DFT results

At the r²SCAN+D3(BJ) level, Ti$_2$HfS$_4$Se$_2$ (Cm, #8) shows a computed band gap of 0.24 eV. According to HSEsol, Ru2BC (P-6m2) has a computed band gap of 0.00 eV. At the HSE06+D3(BJ) level, C$_2$H$_7$N$_3$S$_2$ (P$\bar{1}$, #2) (under 2 GPa) shows a computed band gap of 2.38 eV. According to HISS, intermetallic Pt$_{10}$GaPb (Pmmm, #47) has a computed band gap of 0.00 eV.